Q: What does rev-vdW-DF2//r2SCAN+rVV10 give for the reaction [C5H7O2]* + MoCl5 → Cl* + [C5H7O2]MoCl4* at a full inhibitor layer of acetylacetone (enol) (bound by Hacac + OH* → C5H7O2* + H2O; 3.3 per nm²) on a-HfO2 with a surface OH coverage of 6.7 per nm² (1.19 nm² cell) (remark: not checked against measurements; an electron may have moved between the precursor and the surface; one patch of a glass that a learned potential made; the adsorbed precursor is ionized, so this holds only at about one per cell)?
A: The transition-state energy relative to the adsorbed state is 1.56 eV.

Task: estimate the optB88-vdW//r2SCAN+rVV10 result for triethylaluminium adsorbed on a full inhibitor layer of aniline (bound by aniline → C6H6N* + ½ H2; 2.7 per nm²) on pristine W(110) (1.48 nm² cell) (remark: not checked against measurements).
Answer: adsorption energy of the intact molecule, negative when bound -1.38 eV

Task: estimate the transition-state theory on optB88-vdW//r2SCAN+rVV10 result for the reaction [C3H7O]* + Ru(EtCp)2 → EtCp* + [C3H7O]Ru(EtCp) (Ru(EtCp)2 = bis(ethylcyclopentadienyl)ruthenium) at a full inhibitor layer of isopropanol (bound by iPrOH → C3H7O* + ½ H2; 3.4 per nm²), less one molecule per cell, on bare Cu(111) (1.48 nm² cell, gas at 10 Pa) (remark: not checked against measurements; a lower path may exist; an inhibitor lifts off the surface, over an unknown barrier; from a constrained structure, not a true saddle; the true top may be higher; with estimated vibrations).
Answer: log10 of net reaction events per site per second at 150 °C, disregarding competing reactions -23.8, log10 of net reaction events per site per second at 250 °C, disregarding competing reactions -19.3 and log10 of net reaction events per site per second at 350 °C, disregarding competing reactions -16.3

Q: What does HSE06-D3(BJ)//r2SCAN+rVV10 give for MoO2Cl2 adsorbed on a full inhibitor layer of benzoic acid (bound by PhCOOH + OH* → C7H5O2* + H2O; 3.4 per nm²), less one molecule per cell, on a-SiO2 with a surface OH coverage of 4.1 per nm² (1.45 nm² cell) (remark: not checked against measurements; one patch of a glass that a learned potential made; the slab has a lower form)?
A: The adsorption energy of the intact molecule, negative when bound is -1.07 eV.

Task: estimate the rev-vdW-DF2//r2SCAN+rVV10 result for the reaction [C2H5S2]* + MoCl5 → Cl* + [C2H5S2]MoCl4* at a full inhibitor layer of 1,2-ethanedithiol (bound by ethanedithiol → C2H5S2* + ½ H2; 3.4 per nm²), less one molecule per cell, on bare TiN(100) (1.78 nm² cell) (remark: not checked against measurements; in the adsorbed product the ligand only bridges to the surface; other bonds change too; the reference layer relaxed to a lower form).
Answer: ΔEr for forming the adsorbed products from the non-interacting reactants -3.33 eV

Q: What does optB88-vdW//r2SCAN+rVV10 give for the reaction Ru(tmm)(CO)3 → C7H5O3Ru* + H* (by C-H scission; Ru(tmm)(CO)3 = tricarbonyl(trimethylenemethane)ruthenium) at a full inhibitor layer of benzenethiol (bound by PhSH → C6H5S* + ½ H2; 1.9 per nm²) on pristine Ru(0001) (1.57 nm² cell) (remark: not checked against measurements; the inhibitors move aside, over an unknown barrier)?
A: The ΔEr for forming the adsorbed products from the non-interacting reactants is -0.20 eV.